First-principles data

## CNNbZr (space group P4/nmm, No. 129), spin-orbit: if heavy
anisotropic Eliashberg theory in r2SCAN results
anisotropic Eliashberg Tc with the r2SCAN functional (incl. SOC correction, if any): 21.4 K

## CaO₆V₂ (space group P3̄, No. 147), window: 120 400
DFT-r2SCAN results
remark: with a line 98% as strong at 154 cm⁻¹
position of the strongest Raman peak between 120 and 400 cm⁻¹: 305 cm⁻¹

## In₆Sn₅ (space group I4/mmm, No. 139)
DFT-PBEsol results
theoretical density: 7.47 g/cc
energy relative to the most stable decomposition products: 7 meV per atom
DOS at E_F: 0.50 per eV per atom

## HP₃Sr₅ (space group P6₃/mcm, No. 193), (101̄2)-oriented surface
r2SCAN+rVV10 results
surface energy per unit area: 0.80 J m-2

## Mo₂ReW (space group Fm3̄m, No. 225), (331)-oriented surface
DFT-r2SCAN results
surface energy per unit area: 3.33 J m-2

## BiCsGeMg₃ (space group P4/nmm, No. 129)
DFT-HSE06 results
computed minimum direct band gap: 0.87 eV
computed energy gap including spin-orbit interaction: 0.49 eV
theoretical density: 4.53 g/cc
energy relative to the most stable decomposition products: 36 meV per atom

## K₄Sb₁₀Sn₆Zn₇ (space group P4̄, No. 81)
DFT-HSE06 results
computed band gap E_g: 0.31 eV

## HOSc (space group R3̄m, No. 166)
DFT-HSE06 results
κ_L along the highest-κ_L direction (BTE, HSE06, 300 K): 8.52 W/mK

## Mn3FeNi6 (space group Cm)
DFT-r2SCAN results
formation energy: -0.16 eV/atom

## LaMo3O6 (space group P-1)
DFT-HSE06 results
formation energy: -2.24 eV/atom

## NaSSr (space group P4/nmm, No. 129)
r2SCAN, from the optical spectrum results
ħω_p (Drude): 2.71 eV

## Cu3Zn2Ga (space group P-3m1)
DFT-r2SCAN results
RMS Fermi velocity v_F,rms: 13.73 10⁵ m/s
ω_p,a: 8.86 eV
plasma energy along the b direction: 8.86 eV
c-axis plasma energy ħω_p: 8.27 eV

## LaMoO₆SrV (space group P2₁, No. 4)
DFT-r2SCAN results
site magnetic moment (max.): 1.28 Bohr magnetons
saturation magnetisation μ_0M_s: 0.00 T
E(lowest non-FM order) − E(FM): -115 meV per magnetic atom

## Be₅Mg₆O₂₄Si₆Zn (space group P1, No. 1)
DFT-HSE06 results
computed minimum direct band gap: 6.59 eV

## Cu₂SeSiTe₂ (space group Cmc2₁, No. 36)
DFT-r2SCAN results
theoretical density: 5.61 g/cc
energy relative to the most stable decomposition products: 65 meV per atom
energy of cohesion: 3.41 eV/atom

## CoS₂Zn (space group Pmc2₁, No. 26)
Boltzmann equation in r2SCAN results
Wigner coherence term as a fraction of the total lattice thermal conductivity at 300 K (r2SCAN, Boltzmann transport): 0.35 %
mean phonon Γ/ω at 300 K (r2SCAN BTE): 1.40 %